Calculated properties

Na2YWO4(PO4) (Ibca) was studied in DFT-r2SCAN, where its field gradient Vzz (Na) equals -1.62 ×10²¹ V/m², its field gradient's asymmetry (Na) equals 0.46, its quadrupole coupling size (Na) equals 4.08 MHz, its highest NQR line (Na) equals 2.11 MHz, its field gradient Vzz (Y) equals -2.73 ×10²¹ V/m² and its field gradient's asymmetry (Y) equals 0.58. TlAmTe2 (R-3m) was studied in DFT-HSE06, where its calculated band gap equals 0.34 eV. chromous oxide (Cccm) was studied in DFT-HSE06, where its sizes of the largest moments within atomic spheres (Cr) equals 2.90 μB. BiC2SY4 (P-6m2) was studied in DFT-r2SCAN, where its formation energy equals -1.13 eV/atom.